We ran RPBE on rescaled r2SCAN geometries on a free-standing [110] NW (diameter 0.78 nm) of scandium trialuminide (Al3Sc) [Pm-3m] (16 atoms per repeat, as Al12Sc4) (remark: not checked against measurements) and found that its E − E_bulk per atom at 0 K is 0.731 eV atom⁻¹ and its excess energy per unit nominal surface area at 0 K is 1.30 J/m2.
We ran r2SCAN ΔSCF on r2SCAN+rVV10 geometries on a Si atom (in ClHSi; bonded to H and Cl, and to N of the surface) of the adsorbed product of the step N-SiH2Cl* + H → N-SiHCl* + H2 (earlier: SiH2Cl2 binds at N-H and loses Cl as HCl) on β-Si3N4(0001) with 6.0 NH2 and 6.0 NH per nm² (coverage 0.67 per nm²) (remark: not checked against measurements; the product may have lower forms) and found that its initial-state ΔBE of Si 2p3/2 (reference: Si bonded to 2 H and 2 Cl in SiH2Cl2 vapor) is -1.71 eV.
We ran r2SCAN+rVV10 on a neutral C atom on N's site in clean GaN(10-10), strained by +3.0% in its plane (1.40 nm² cell) (remark: this method missed its lab check) and found that its E_seg(6→surface), negative = favourable is -0.75 eV, its E_seg(6→2), negative = favourable is -0.56 eV, its energy change on moving the atom from the sixth layer to the third layer is -0.41 eV and its E_seg(6→4), negative = favourable is -0.06 eV.
When a single O adatom on Ag(111) is calculated with transition-state theory on r2SCAN+rVV10 (remark: this method missed its lab check on barriers), the hop frequency per pathway in the easiest direction at 25 °C is 2.1e+07 s⁻¹, the hop frequency per pathway in the easiest direction at 100 °C is 2.7e+08 s⁻¹, the hop frequency per pathway in the easiest direction at 250 °C is 5.1e+09 s⁻¹ and the hop frequency per pathway in the easiest direction at 400 °C is 2.6e+10 s⁻¹.
When an O atom (bonded to 1 Hf at 2.06 Å and 3 Ti at 2.12 to 2.19 Å; 1.2 Å outside the electrode's outer plane) in a stack of monoclinic HfO2(001) between TiN(111) electrodes is calculated with r²SCAN (remark: one small model of the interface), the q_Bader(O) in the ground state is -1.39 e.
We ran r²SCAN on an O atom (bonded to 3 In and 1 Zn at 2.00 to 2.39 Å) in amorphous In-Zn-O with In:Zn = 1:1 (defect-free, quenched sample 1) (remark: such values missed their lab check; a learned potential made the glass) and found that its ¹⁷O QCC (C_Q) is 2.37 MHz and its electric field gradient asymmetry parameter is 0.84.
We ran rev-vdW-DF2 on CH3CH2CH2* → CH3CHCH2* + H* on W(110) (remark: this method missed its lab check) and found that its activation energy from the adsorbed reactant is 0.24 eV.
We ran r2SCAN+rVV10 on the reaction O-H* + Ru(EtCp)2 → O-Ru(EtCp)* + EtCpH (Ru(EtCp)2 = bis(ethylcyclopentadienyl)ruthenium) at a full inhibitor layer of butyltrihydroxysilane (bound by Si(nBu)(OH)3 + H* → SiC4H11O2* + H2O; 2.8 per nm²) on amorphous SiO2 with 4.1 OH/nm² (1.45 nm² cell) (remark: not checked against measurements; from a constrained structure, not a true saddle; one patch of a glass that a learned potential made; the slab has a lower form) and found that its ΔE‡ relative to the separated reactants is 2.14 eV and its E_a from the adsorbed state is 3.02 eV.
When a Zn atom (with a share of the trapped electrons; neighbours O at 1.97, 2.01 and 2.03 Å; nearest metal In at 2.56 Å; 4.76 Å from the defect) at interstitial H (charge -1; as a hydroxyl; nearest metals In at 2.2 Å, Zn at 2.4 Å, Zn at 2.5 Å, In at 2.5 Å and In at 2.9 Å) in amorphous In-Ga-Zn oxide (In:Ga:Zn = 5:1:6) is calculated with HSE06 ΔSCF on r2SCAN geometries (remark: not checked against measurements; a learned potential made the glass; metals trap two of the electrons, and in HSE06 such forms are almost never as stable as charge +1; includes a lasting rearrangement of the glass; without the cell's charged background, about 0.2 eV higher per unit of positive charge), the Zn 2p core-level shift (CLS) from the mean Zn binding energy in the pristine film is 0.07 eV.
When the dissociation of RuO(Me-amd)* into Ru(Me-amd)* and O* on the Ru(10-11) surface (Me-amd: N,N'-dimethylacetamidinate) is calculated with harmonic transition-state theory on RPBE//rev-vdW-DF2, the base-10 logarithm of the forward reaction rate constant in s⁻¹ at 200 °C is 9.7, the base-10 logarithm of the forward reaction rate constant in s⁻¹ at 300 °C is 10.3, the base-10 logarithm of the forward reaction rate constant in s⁻¹ at 400 °C is 10.7 and the log10 of the reverse rate coefficient in s⁻¹ per surface site at 300 °C, for unit coverages of the reacting species is 9.4.
We ran PBEsol ΔSCF on HSE06 geometries on a Zr atom (bonded to 7 O at 2.02 to 2.43 Å; 0.4 Å into the amorphous ZrO2 from the interface) in a stack of a-ZrO2/a-Al2O3 stack (remark: atoms' shifts narrowly missed their lab check; one small model of the interface) and found that its ΔE_B(Zr 3d) referenced to the average line position inside the a-ZrO2 layer is 0.37 eV, its initial-state shift ΔE_B of the Zr 3d level relative to its mean in the interior of the amorphous ZrO2 is 0.26 eV and its electronic relaxation contribution to the Zr 3d BE shift from the average over interior zirconium atoms of the amorphous ZrO2 is 0.11 eV.
When GaH3(AsH3) → GaH2(AsH3) + H (gas phase) is calculated with r2SCAN-D4//ωB97X-D3(BJ) (remark: not checked against measurements), the bond strength (BDE, 0 K) is 3.31 eV.
We ran HISS on Cd on Ga's site next to Si on Ga's site in wurtzite GaN [P63mc] (net spin 1 μB at charge +1 and 0 μB at charge 0) and found that its generalized coordinate change ΔQ, charge states +1/0 is 1.89 amu^½ Å and its largest single-atom relaxation between charge states +1 and 0 is 0.12 Å.
When Ru adatom on freestanding pristine h-BN monolayer, biaxially stretched by 4% is calculated with RPBE on r2SCAN+rVV10 geometries (remark: the same calculation in r2SCAN+rVV10 missed its lab check), the adsorption energy at the most stable site, relative to the isolated atom (positive = bound) is 0.73 eV and the transition-state energy for penetration relative to the free atom is 3.86 eV.
When an As dangling bond backed by one As atom, one Ga atom and one In atom near the Al2O3 interface with the As-terminated (001) face of In0.5Ga0.5As (1.4 Å into the In0.5Ga0.5As from interface 2, the lower As-terminated (001) face of In0.5Ga0.5As against Al2O3, total charge 0, reaction: As-H → bare As + H on a nearby anion) is calculated with r²SCAN (remark: one path at one site in one model; only H's modes are counted; not checked against measurements), the change in forward barrier height due to zero-point energy, for hydrogen is -0.070 eV, the ZPE correction to the forward barrier (D) is -0.050 eV, the ΔZPE of the reverse barrier with hydrogen is -0.137 eV, the change in reverse barrier height due to zero-point energy, D case is -0.097 eV, the zero-point energy correction to the reaction energy, with hydrogen is 0.067 eV and the ZPE correction to ΔE_rxn with D in place of H is 0.047 eV.
When the metathesis reaction AlF3 + SiCl4 → AlClF2 + SiCl3F in the gas phase is calculated with transition-state theory with Eckart tunneling on PW6B95-D3(BJ)//ωB97X-D3(BJ) (remark: not checked against measurements), the base-10 logarithm of the limiting high-pressure rate constant k_∞ in cm³ molecule⁻¹ s⁻¹ at 100 °C is -14.7, the base-10 logarithm of the limiting high-pressure rate constant k_∞ in cm³ molecule⁻¹ s⁻¹ at 200 °C is -14.6, the base-10 logarithm of the limiting high-pressure rate constant k_∞ in cm³ molecule⁻¹ s⁻¹ at 300 °C is -14.4 and the base-10 logarithm of the limiting high-pressure rate constant k_∞ in cm³ molecule⁻¹ s⁻¹ at 400 °C is -14.3.